Calculated properties

β-Al2TiO5, Ru atom occupying a Ti lattice site, x_Ru = 16.7% | PBEsol (remark: doubtful: two programs disagree under PBEsol) | largest atomic spin magnetic moment: 1.147 μ_B
SrCaCr2O8 (I-4m2), neutral vacant O site (site 1 of 2), 36-atom supercell | PBEsol | total spin moment per cell: 1.975 μ_B | largest atomic spin magnetic moment: 0.687 μ_B
CaScCu2Ge2 (P-3m1), neutral Cu on the Sc site, 24-atom supercell | WC | density of states N(E) averaged over approximately EF ± 0.4 eV: 0.398 states/eV per atom
TiNbAl2 (P4/mmm), Ta atom occupying a Nb lattice site, 1/8 substitution | r2SCAN | lattice parameter along the a axis: 3.989 angstrom | c-axis length: 4.090 angstrom | mean dopant–neighbour distance over the 12 closest atoms: 2.838 angstrom | relative change in mean atomic volume: -0.057 %
In3GaBi4 (P-43m), Al substituting for Ga, 1 in 4 | SG4 | density of states N(E) averaged over approximately EF ± 0.4 eV: 0.430 states/eV per atom
InGaAlP3 (Pm), neutral In-on-P antisite (next to 1 Al, 1 Ga and 2 In), 24-atom cell, from the pure elements | PET-OMAD-S (machine-learned potential) | energy of formation: 2.9 eV
Mg2NF (I41/amd), (001) surface, 7.5 Å film | HSE06 | CBM depth below vacuum: 1.8 eV
Sn3Se4 (C2/m), (001) surface, 18.6 Å film | r2SCAN | average nearest-neighbor distance ⟨dNN⟩: 2.738 angstrom | slab thickness between the outermost nuclei: 17.84 angstrom | shortest nearest-neighbor distance: 2.569 angstrom
La2AsTe (R-3m), neutral H interstitial, 28-atom cell | HSE06 | density of states N(E) averaged over approximately EF ± 0.4 eV: 0.310 states/eV per atom
CaTl3 (Pm-3m) | PBEsol | density of states N(E) averaged over approximately EF ± 0.4 eV: 0.526 states/eV per atom
BaRhIrSn2 (I-4m2), (100) surface, 4.4 Å film | PBEsol | density of states N(E) averaged over approximately EF ± 0.2 eV: 0.812 states/eV per atom
BaSr2Au3O6 (C2/m) | r2SCAN | density of states N(E) averaged over approximately EF ± 0.4 eV: 1.125 states/eV per atom | energy of mixing ΔE_mix (reference states: BaAuO2 and SrAuO2, both in space group R-3m): 2.221 meV atom⁻¹